DFT results

We ran r²SCAN on Ni4TiZrHfAs4 in Pm and found that its C11 is 226 GPa, its C12 is 102 GPa, its C13 is 94.2 GPa, its C22 is 232 GPa, its C23 is 107 GPa and its C33 is 272 GPa. We ran r2SCAN+rVV10 shifted to the HSE06 gap on C8H4F3NO3 in Pnma and found that its energy at which direct absorption first reaches 1 per micrometre is 3.79 eV, its calculated blueshift of the absorption onset from the bandgap is 0.00 eV, its energy at which direct absorption first reaches 10 per micrometre is 3.91 eV, its α_direct at λ = 589 nm is 0.00 per μm and its photovoltaic efficiency limit of a 0.5 μm film from direct optical transitions is 0.3 %. When Sc2CuAg in Fm-3m is calculated with r²SCAN, the average net Bader charge per Sc atom is 1.52 e, the average net Bader charge per Cu atom is -1.40 e and the average net Bader charge per Ag atom is -1.65 e. When NaMn7O12 in Im-3 is calculated with HSE, the size of the largest magnetic moment inside any manganese atomic sphere is 3.40 μ_B. When Rb2Li2ZrS4 in C2/m is calculated with r²SCAN, the electron band mass is 0.68 mₑ. We ran r²SCAN on Sr2YZrO6 in P21/c and found that its plasma frequency ωp is 0.81 eV, its root mean square (RMS) electron velocity on the Fermi surface is 0.77 ×10⁵ m/s, its product of resistivity and mean free path is 61.8 ×10⁻¹⁶ Ω m², its minimum plasma frequency is 0.81 eV, its highest plasma frequency ωp in any direction is 0.82 eV and its resistivity scaling figure of merit ρλ for the best axis is 60.9 ×10⁻¹⁶ Ω m². We ran r²SCAN on CuNi3Co2 in P4/mmm and found that its Co 3d orbital occupancy per atom is 7.7, its cobalt 3d band centre (filled states only, Fermi level at zero) is -3.00 eV, its Ni 3d orbital occupancy per atom is 8.8, its nickel 3d band centre (filled states only, Fermi level at zero) is -2.22 eV, its Cu 3d orbital occupancy per atom is 9.8 and its copper 3d band centre (filled states only, Fermi level at zero) is -3.02 eV. We ran r2SCAN shifted to the HSE06 gap on hexagonal LiIO3 and found that its energy at which direct absorption first reaches 1 per micrometre is 5.33 eV, its calculated blueshift of the absorption onset from the bandgap is 0.08 eV, its energy at which direct absorption first reaches 10 per micrometre is 5.47 eV, its α_direct at λ = 589 nm is 0.00 per μm and its photovoltaic efficiency limit of a 0.5 μm film from direct optical transitions is 0.0 %.